Crystal	Case	Method	Remark	Thermochemical onset at 0 K [eV]
the gas-phase dissociative ionization e⁻ + TaF2Cl2 → TaFCl2 + F⁺ + 2 e⁻	-	PBE0-D3(BJ)//ωB97X-D3(BJ)	not checked against measurements; a ground state's spin is unsure	23.23
gas-phase dissociative electron attachment e⁻ + SiBr(NMe2)3 → Si(NMe2)3⁻ + Br	-	B2GP-PLYP-D3(BJ)//ωB97X-D3(BJ)	not checked against measurements	3.43
gas-phase dissociative ionization e⁻ + EtC≡CEt → CH3CHCCCH2CH3 + H⁺ + 2 e⁻	parent molecule: 3-hexyne	PBE0-D3(BJ)//ωB97X-D3(BJ)	-	17.12
the gas-phase ion-pair formation e⁻ + GeMe3(SiMe3) → GeMe3⁻ + SiMe3⁺ + e⁻	-	r2SCAN-D4//ωB97X-D3(BJ)	not checked against measurements	8.19
the gas-phase ion-pair formation e⁻ + NSi2H6 → SiH3NSiH2⁺ + H⁻ + e⁻	parent molecule: disilylaminyl radical	CCSD(T)//ωB97X-D3(BJ)	not checked against measurements	9.88
gas-phase dissociative electron attachment e⁻ + Ru(dmbd)(CO) → Ru(dmbd)⁻ + CO	dmbd: 2,3-dimethylbutadiene	B2GP-PLYP-D3(BJ)//ωB97X-D3(BJ)	not checked against measurements	2.10
F⁺ fragment ion production via e⁻ + SiF4(NH3) → SiF3(NH3) + F⁺ + 2e⁻ in the gas phase	-	PBE0-D3(BJ)//ωB97X-D3(BJ)	not checked against measurements	24.02
gas-phase dissociative electron attachment e⁻ + Si(OH)2(OEt)2 → Si(OH)2(OEt)⁻ + OEt	-	B2GP-PLYP-D3(BJ)//ωB97X-D3(BJ)	not checked against measurements; a structure keeps a stray imaginary mode	4.00
O⁻ formation via the gas-phase ion-pair process YO + e → O⁻ + Y⁺ + e	-	r2SCAN-D4//ωB97X-D3(BJ)	not checked against measurements; a ground state's spin is unsure	12.04
the gas-phase dissociative electron attachment e⁻ + SiH2(OH)2 → SiH2(OH)⁻ + OH	-	r2SCAN-D4//ωB97X-D3(BJ)	not checked against measurements	4.35
the gas-phase dissociative ionization e⁻ + SiMe3(dmae) → SiMe2(dmae)⁺ + CH3 + 2 e⁻	dmae: 2-dimethylaminoethoxo	PBE0-D3(BJ)//ωB97X-D3(BJ)	not checked against measurements	7.66
the gas-phase ion-pair formation e⁻ + SiH2(tBu) → SiH2⁻ + tBu⁺ + e⁻	-	ωB97M-V//ωB97X-D3(BJ)	not checked against measurements	7.86
gas-phase DEA reaction MoH2Cl4 + e⁻ → MoHCl4 + H⁻	-	CCSD(T)//ωB97X-D3(BJ)	not checked against measurements; some of this molecule's thresholds have a large triples correction; the neutral has a lower form	0.86
ionizing electron–Ge(SiH3)4 collision producing Ge(SiH3)3 + SiH3⁺ + 2e in the gas phase	-	PBE0-D3(BJ)//ωB97X-D3(BJ)	not checked against measurements	11.15
gas-phase DI channel e⁻ + ZrCl(OH)2 → 2e⁻ + Zr(OH)2⁺ + Cl	-	r2SCAN-D4//ωB97X-D3(BJ)	not checked against measurements	11.57
the gas-phase dissociative ionization e⁻ + YCl2(NHMe) → YCl(NHMe)⁺ + Cl + 2 e⁻	-	PBE0-D3(BJ)//ωB97X-D3(BJ)	not checked against measurements	11.20